Q: What does LDA give for Hf6CoPt in Pm-3 (remark: doubtful: it includes the strain energy of another functional's geometry)?
A: The ΔH_mix relative to Hf3Pt (Pm-3n) and Hf3Co (Pm-3n) is 4.834 meV per atom.

Task: estimate the r²SCAN result for Hf12Co3Pt in Fm-3 (remark: doubtful: the cell and its end members may not have kept one structure).
Answer: ΔH_mix relative to Hf3Pt (Pm-3n) and Hf3Co (Pm-3n) 1.305 meV per atom